According to HSE06 on r2SCAN geometries, Tl-doped 4H-SiC (P6₃mc, 3.0×10²¹ cm⁻³, 6.25% of Si sites substituted) (periodic array of neutral dopants, site beside 4 C (hexagonal), at the undoped r2SCAN lattice, site symmetry 3m, no spin-orbit coupling) (remark: not checked against measurements; another form is close in energy, and other methods may prefer it; the valence band edge is ill-defined) has a calculated E − E_VBM of the second-lowest minority-spin impurity band in the gap, band average of 0.96 eV, a calculated onset of the second-lowest minority-spin impurity band within the bandgap above E_VBM of 0.19 eV, a calculated upper edge of the second-lowest minority-spin in-gap impurity band relative to the VBM of 1.42 eV, an electron occupancy of the next-to-lowest minority-spin impurity band in the gap of 22 %, a Tl character of the second-lowest minority-spin in-gap impurity band of 23 % and a weight of the second-lowest minority-spin in-gap impurity band on the atoms neighboring Tl of 55 %.

According to r2SCAN on HSE06 geometries, the V_O-Si_Hf associate in zircon-type HfSiO4 (charge -1, spin 1/2, about C1 symmetry, nucleus: O with 1 Si at 1.61 Å and 1 Hf at 2.02 Å, 2.54 Å from the atom with the most spin) (remark: in a test radical the isotropic part was over 25% off the all-electron value) has an isotropic hyperfine interaction with the oxygen-17 nucleus of -25.2 MHz and an axial component of the ¹⁷O hyperfine tensor, (A∥ − A_iso)/2 of -5.41 MHz.